Simulation summary

IrNaK2H6 (Fm-3m) by r2SCAN => volume 12.9 Å³/atom
Cs4Pt3O3(TeO3)2 (P31m) by r2SCAN+rVV10 => volume 19.7 Å³/atom
Hf9Si8N16 (C2/m) by r2SCAN => volume 12.5 Å³/atom
CdGe5Te6 (P3m1) by r2SCAN+D4 => volume 28.1 Å³/atom
Al23O7 (C2/m) by r2SCAN+rVV10 => volume 14.1 Å³/atom
Sn2MgCa2Li2Te6 (R3m) by r2SCAN+rVV10 => volume 28.9 Å³/atom
MgLaSi (Pnma) by r2SCAN => volume 24.4 Å³/atom
AlCuF6 (R-3) by r2SCAN => volume 10.6 Å³/atom
Ag20Bi3RhF32 (I-42m) by r2SCAN => volume 14.6 Å³/atom
ordered Zn2Ge0.5Si0.5O4 (F-43m) by r2SCAN => volume 10.0 Å³/atom
In6CuRh5 (Pmmn) by r2SCAN+rVV10 => volume 16.3 Å³/atom
TlSi18As6 (P-31m) by r2SCAN => volume 23.5 Å³/atom